Nb3Sb [Pm-3n] (-3.6% biaxial strain in the (001) plane) was studied in LDA, where its lowest zone-centre optic mode frequency (negative when imaginary) equals 113.8 cm-1.